Computed values

## the reaction cyclo[CH(O)CH2CHCHCHCHCH2CH]* → cyclo[C(O)CH2CHCHCHCHCH2CH]* + H* on Cu(111)
harmonic transition-state theory on RPBE//rev-vdW-DF2 results
log10 of the forward rate coefficient in s⁻¹ at 200 °C: 7.8
log10 of the forward rate coefficient in s⁻¹ at 300 °C: 8.9
log10 of the forward rate coefficient in s⁻¹ at 400 °C: 9.7
common logarithm of the rate constant of the back reaction in s⁻¹ per site, at 300 °C and unit coverages: 4.5

## CH3C(C)CH* dissociation to CH3C(C)C* + H* at the (111) surface of rhodium
harmonic transition-state theory on r²SCAN+rVV10//rev-vdW-DF2 results
remark: the same calculation in rev-vdW-DF2 missed its lab check on barriers; the slab's lower magnetic state isn't used
log10 of the forward rate coefficient in s⁻¹ at 200 °C: 6.6
log10 of the forward rate coefficient in s⁻¹ at 300 °C: 7.8
log10 of the forward rate coefficient in s⁻¹ at 400 °C: 8.6
common logarithm of the rate constant of the back reaction in s⁻¹ per site, at 300 °C and unit coverages: 8.2

## reaction NH* → H* + N* on Mo/Si-terminated tetragonal MoSi2(110)
harmonic transition-state theory on r²SCAN+rVV10//rev-vdW-DF2 results
remark: the same calculation in rev-vdW-DF2 missed its lab check on barriers
log10 of the forward rate coefficient in s⁻¹ at 200 °C: -0.8
log10 of the forward rate coefficient in s⁻¹ at 300 °C: 1.6
log10 of the forward rate coefficient in s⁻¹ at 400 °C: 3.3
common logarithm of the rate constant of the back reaction in s⁻¹ per site, at 300 °C and unit coverages: 1.1

## c-[C(CC)CCHCHCHCH]* + O* → c-[C(CC)CCCHCHCH]* + OH* on Ru(10-15)
harmonic transition-state theory on optB88-vdW//rev-vdW-DF2 results
remark: the same calculation in rev-vdW-DF2 missed its lab check on barriers
common logarithm of the rate constant of the forward reaction in s⁻¹ per site, at 200 °C and unit coverages: -5.2
common logarithm of the rate constant of the forward reaction in s⁻¹ per site, at 300 °C and unit coverages: -1.9
common logarithm of the rate constant of the forward reaction in s⁻¹ per site, at 400 °C and unit coverages: 0.4
common logarithm of the rate constant of the back reaction in s⁻¹ per site, at 300 °C and unit coverages: 1.3